Calculated properties

compound & symmetry & functional & remark & formation enthalpy [eV/atom] \\
\hline
Ga$_{2}$Al$_{2}$As$_{3}$Sb & C2 & optB86b-vdW & - & -0.32 \\
BSiAsN$_{4}$ & R3 & HSE06 & doubtful & -0.46 \\